DFT results

According to DFT-LDA, polar orthorhombic (Pca21) HfO2 with Mg on 6.25% of the cation sites and Mo on 6.25% of the cation sites (all stresses relaxed to zero, one SQS model Hf28Mg2Mo2O64, homogeneous (not domain-wall) switching with polar and spacer layers swapped) (remark: not checked against measurements) has an energy of the reversed state relative to the start, with the dopants left in place of 3.8 meV per formula unit and a spontaneous polarization (half the charge switched along c) of 56.9 μC/cm².
At the GGA-PBEsol level, Sr-Hf co-doped wurtzite AlN with 12.5% Sr and 12.5% Hf on the cation sites (cell relaxed to zero stress, single Al36Sr6Hf6N48 SQS, all units switched together via the layered hexagonal phase) (remark: not checked against measurements) shows an energy of the reversed state relative to the start, with the dopants left in place of -13.6 meV per formula unit and a spontaneous polarization (half the charge switched along c) of 117.2 μC/cm².
According to GGA-PBEsol, polar o-Hf0.75Zr0.25O2 with 6.25% of the cations replaced by Ge (all stresses relaxed to zero, one SQS model Hf23Zr7Ge2O64, homogeneous (not domain-wall) switching with polar and spacer layers swapped) (remark: not checked against measurements) has an energy of the reversed state relative to the start, with the dopants left in place of -1.7 meV per formula unit and a spontaneous polarization (half the charge switched along c) of 45.7 μC/cm².
At the GGA-PBEsol level, Y-substituted polar orthorhombic HfO2 with Y on 6.25% of cation sites and 1.56% of the O sites vacant to compensate it (Hf30Y2O63 SQS (one configuration), (001) film strained biaxially by +3%, collective polarization reversal, o-t-o path) (remark: not checked against measurements; the tetragonal structure is no minimum here, so the path may pass by others) shows an energy of the reversed state relative to the start, with the dopants left in place of 13.5 meV per formula unit and a spontaneous polarization (half the charge switched along c) of 38.0 μC/cm².